formula  space group  method  result
orthorhombic CuInHfSe<sub>4</sub>  Imma  DFT-r2SCAN  first-neighbor distance r(Cu–Se) 2.41 Å; first-neighbor distance r(Hf–Se) 2.68 Å; first-neighbor distance r(In–Se) 2.71 Å
Ti2Ir3Ga2  R-3m  DFT-r2SCAN  first-neighbor distance r(Ir–Ga) 2.54 Å; first-neighbor distance r(Ti–Ir) 2.56 Å
cubic SrLaPt<sub>4</sub>  F-43m  DFT-r2SCAN  closest Pt–Pt contact distance 2.76 Å; first-neighbor distance r(La–Pt) 3.24 Å; first-neighbor distance r(Sr–Pt) 3.24 Å
trigonal Mn<sub>2</sub>SnF<sub>6</sub>  P-31m  r2SCAN+U  first-neighbor distance r(Mn–F) 2.12 Å; first-neighbor distance r(Sn–F) 2.42 Å
Ba3CdGe2O8  P-3m1  DFT-r2SCAN  first-neighbor distance r(Ge–O) 1.72 Å; first-neighbor distance r(Cd–O) 2.27 Å; first-neighbor distance r(Ba–O) 2.44 Å
tetragonal RuPtAl<sub>2</sub>  P4/mmm  DFT-r2SCAN  first-neighbor distance r(Pt–Al) 2.61 Å; first-neighbor distance r(Ru–Al) 2.61 Å
tetragonal Ti<sub>2</sub>TaPt  P4<sub>2</sub>/mmc  DFT-r2SCAN  closest Ti–Ti contact distance 2.52 Å; closest Ta–Ta contact distance 2.56 Å; first-neighbor distance r(Ti–Pt) 2.82 Å
monoclinic Ba<sub>2</sub>CuAuN  P2<sub>1</sub>/m  r2SCAN+rVV10  first-neighbor distance r(Cu–N) 1.85 Å; first-neighbor distance r(Cu–Au) 2.53 Å; first-neighbor distance r(Ba–N) 2.58 Å
Ba3Sr2Ca4Mg3Si6O24  P3  DFT-r2SCAN  first-neighbor distance r(Si–O) 1.60 Å; first-neighbor distance r(Mg–O) 2.06 Å; first-neighbor distance r(Ca–O) 2.25 Å; first-neighbor distance r(Sr–O) 2.36 Å; first-neighbor distance r(Ba–O) 2.78 Å
monoclinic TlMnGaSe<sub>3</sub>  P2<sub>1</sub>/m  r2SCAN+rVV10  first-neighbor distance r(Ga–Se) 2.32 Å; first-neighbor distance r(Mn–Se) 2.50 Å; first-neighbor distance r(Tl–Se) 3.04 Å
RbZnNpS3  Cmcm  r2SCAN+rVV10  first-neighbor distance r(Zn–S) 2.30 Å; first-neighbor distance r(Np–S) 2.81 Å; first-neighbor distance r(Rb–S) 3.35 Å
monoclinic LiAlF<sub>4</sub>  C2/c  DFT-r2SCAN  first-neighbor distance r(Al–F) 1.78 Å; first-neighbor distance r(Li–F) 1.85 Å
monoclinic Bi<sub>2</sub>CoTiO<sub>6</sub>  Pm  r2SCAN+U  first-neighbor distance r(Ti–O) 1.76 Å; first-neighbor distance r(Co–O) 1.93 Å; first-neighbor distance r(Bi–O) 2.14 Å
La4MgZn  P4/mmm  DFT-r2SCAN  first-neighbor distance r(La–Zn) 3.25 Å; first-neighbor distance r(La–Mg) 3.43 Å
tetragonal Sc<sub>3</sub>Pd<sub>2</sub>  P4/mmm  DFT-r2SCAN  first-neighbor distance r(Sc–Pd) 2.83 Å; closest Sc–Sc contact distance 3.26 Å
tetragonal LaCoRh<sub>2</sub>B  P4/mmm  DFT-r2SCAN  first-neighbor distance r(Co–B) 2.04 Å; first-neighbor distance r(Rh–B) 2.14 Å; first-neighbor distance r(La–Rh) 2.95 Å
NaTi5Se8  C2/m  DFT-r2SCAN  first-neighbor distance r(Ti–Se) 2.48 Å; first-neighbor distance r(Na–Se) 3.34 Å
monoclinic Mo<sub>2</sub>P<sub>4</sub>O<sub>15</sub>  P2<sub>1</sub>  r2SCAN+U  first-neighbor distance r(P–O) 1.48 Å; first-neighbor distance r(Mo–O) 1.65 Å
tetragonal BaHg<sub>2</sub>O<sub>2</sub>Cl<sub>2</sub>  P4/mbm  DFT-r2SCAN  first-neighbor distance r(Hg–O) 2.06 Å; first-neighbor distance r(Ba–O) 2.77 Å; first-neighbor distance r(Hg–Cl) 3.07 Å; first-neighbor distance r(Ba–Cl) 3.16 Å
Ag2SnSbSe4  I4/mmm  r2SCAN+rVV10  first-neighbor distance r(Sb–Se) 2.80 Å; first-neighbor distance r(Ag–Se) 2.83 Å; first-neighbor distance r(Sn–Se) 2.86 Å
triclinic BaSb<sub>2</sub>Cl<sub>12</sub>  P1  r2SCAN+rVV10  first-neighbor distance r(Sb–Cl) 2.32 Å; first-neighbor distance r(Ba–Cl) 3.09 Å
cubic Cr<sub>3</sub>Ir  Pm-3n  DFT-r2SCAN  closest Cr–Cr contact distance 2.36 Å; first-neighbor distance r(Cr–Ir) 2.64 Å
orthorhombic TiAgIn  Cmcm  DFT-r2SCAN  first-neighbor distance r(Ag–In) 2.87 Å; closest Ti–Ti contact distance 2.92 Å
monoclinic LiCo<sub>2</sub>Cl<sub>6</sub>  C2/c  r2SCAN+U+rVV10  first-neighbor distance r(Co–Cl) 2.18 Å; first-neighbor distance r(Li–Cl) 2.48 Å